{"formula": "tetragonal Ti2TaOs", "sg": "P4/mmm", "xc": "r²SCAN", "electronic DOS in a window of about ±0.2 eV centered on the Fermi energy [states/eV per atom]": 0.858, "average vF [10⁵ m/s]": 3.947}
{"formula": "TlInSn2Bi2", "sg": "Cm", "xc": "PET-OMat-S (machine-learned potential)", "cell volume per atom [Å³/atom]": 30}
{"formula": "Mo5Al2C2N", "sg": "R-3m", "case": "at 5 GPa", "xc": "GGA-PBEsol", "electronic DOS in a window of about ±0.2 eV centered on the Fermi energy [states/eV per atom]": 0.748}
{"formula": "monoclinic Co3PdNi4", "sg": "C2/m", "case": "under 5 GPa pressure", "xc": "PET-OMat-S (machine-learned potential)", "cell volume per atom [Å³/atom]": 11}
{"formula": "monoclinic SnSi4Ge4C", "sg": "Cm", "case": "(100) in-plane biaxial strain of +1.5%", "xc": "GFN1-xTB (tight binding)", "ΔE vs. the undeformed cell [meV per atom]": 4.263, "mean in-plane normal stress in the tension-positive convention [GPa]": 2.187}
{"formula": "cubic CuAl2O4", "sg": "Fd-3m", "case": "uniaxial strain ∥ [001]: +1%", "xc": "WC", "total magnetic moment per atom [μB/atom]": 0.1}
{"formula": "monoclinic PTeSe3", "sg": "P2_1/m", "case": "under 6 GPa pressure", "xc": "GGA-PBEsol", "cell volume per atom [Å³/atom]": 21}
{"formula": "trigonal YLuAl2O6", "sg": "P-3m1", "case": "uniaxial strain ∥ [1-100]: -1%", "xc": "r²SCAN", "cell volume per atom [Å³/atom]": 12}
{"formula": "tetragonal ordered Al0.6Ga0.4N", "sg": "I-4m2", "xc": "GGA-PBEsol", "bulk modulus B [GPa]": 197}
{"formula": "HfSeI2", "sg": "R3m", "xc": "GLLB-SC", "CBM effective mass [m₀]": 1.87}
{"formula": "monoclinic Au2InSn", "sg": "Cm", "xc": "PET-OMat-S (machine-learned potential)", "bulk modulus B [GPa]": 64}
{"formula": "monoclinic Sr2Fe2BiSbN", "sg": "Cm", "case": "fixed Sr2Fe2BiAsN cell", "xc": "r²SCAN", "electronic DOS in a window of about ±0.2 eV centered on the Fermi energy [states/eV per atom]": 0.257, "spin polarisation of the electronic states near the Fermi level [%]": 12.52, "highest spin magnetic moment among all atomic sites [Bohr magnetons]": 2.627}
{"formula": "monoclinic Fe2Pd4SeS3", "sg": "Cm", "xc": "HSE06", "remark": "doubtful: the run may have ended in a false, metastable or unconverged electronic or spin state", "electronic DOS in a window of about ±0.2 eV centered on the Fermi energy [states/eV per atom]": 0.198}
{"formula": "orthorhombic Ta6MoW4Rh", "sg": "Imm2", "xc": "r2SCAN+rVV10", "calculated band gap [eV]": 0.0}
{"formula": "trigonal TaTiW2Co8", "sg": "P3m1", "xc": "WC", "remark": "doubtful: it includes the strain energy of another functional's geometry", "enthalpy of formation [eV per atom]": -0.1}
{"formula": "Mn5Pb2Al", "sg": "I4/mmm", "xc": "vdW-DF-cx", "electronic DOS in a window of about ±0.2 eV centered on the Fermi energy [states/eV per atom]": 0.942, "spin polarisation of the electronic states near the Fermi level [%]": -26.19, "highest spin magnetic moment among all atomic sites [Bohr magnetons]": 2.819}
{"formula": "triclinic C10H8ClNO2S", "sg": "P-1", "xc": "SevenNet-0+D3(BJ) (machine-learned potential)", "bulk modulus B [GPa]": 10}
{"formula": "rhombohedral Na2FeRuSe6", "sg": "R-3", "xc": "LDA", "electronic DOS in a window of about ±0.2 eV centered on the Fermi energy [states/eV per atom]": 0.774, "spin polarisation of the electronic states near the Fermi level [%]": 5.62, "highest spin magnetic moment among all atomic sites [Bohr magnetons]": 2.043}
{"formula": "tetragonal Nb2Rh2InSb", "sg": "I-42d", "xc": "HSE06", "enthalpy of formation [eV per atom]": -0.6}
{"formula": "hexagonal Zr4PbCdC2", "sg": "P-6m2", "xc": "rSCAN", "calculated band gap [eV]": 0.0}
{"formula": "trigonal HfVSn2S8", "sg": "P3m1", "case": "(0001) in-plane biaxial strain of +0.5%", "xc": "MVS", "electronic DOS in a window of about ±0.4 eV centered on the Fermi energy [states/eV per atom]": 0.245, "spin polarisation of the electronic states near the Fermi level [%]": 85.97, "highest spin magnetic moment among all atomic sites [Bohr magnetons]": 1.299}
{"formula": "orthorhombic InSnBi", "sg": "Pnma", "case": "(010) in-plane biaxial strain of +0.5%", "xc": "OFR2", "calculated band gap [eV]": 0.0}
{"formula": "Ta3As2", "sg": "P4/m", "xc": "r²SCAN", "electronic DOS in a window of about ±0.4 eV centered on the Fermi energy [states/eV per atom]": 0.470}
{"formula": "CuFeBi", "sg": "P4/nmm", "case": "+1.6% uniaxial strain along [001]", "xc": "GGA-PBEsol", "cell volume per atom [Å³/atom]": 17}